Simulation summary

When a surface Al atom (bonded to 3 N; 2.0 Å below the adsorbate-free surface's top heavy atom) beside reacted ZnEt2 (split into C2H5Zn (on F) and C2H5 (on Al)) on AlN(0001) with 3/4 ML of F (1 ML = one per top-layer Al atom) (coverage 1.00 × 10¹⁴ cm⁻²) is calculated with r2SCAN ΔSCF on r2SCAN+rVV10 geometries (remark: its lab check passed, but had no case like this; the slab has an unscreened polarization field; the slab's own field lowers the top's lines by roughly 0.55 eV against the substrate's; its calibration, in a metal, may not carry over; other products may be lower; less sure, as electrons probably drifted into a level that the hole pulls down), the Al 2p3/2 core-level binding energy (CLBE, from the surface's pre-adsorption vacuum level, aligned to one measured peak) is 80.73 eV.
We ran RPBE//rev-vdW-DF2 on the reaction WOF4* → WOF3* + F* on Si-terminated tetragonal WSi2(112) precovered with 4.8 CH3 per nm² (1.24 nm² cell) (remark: the layer rearranges into a higher form than its reference, and a lower one may exist) and found that its transition-state energy relative to the adsorbed reactant is 2.09 eV and its energy of the activated complex relative to the reactant in the gas phase is 2.13 eV.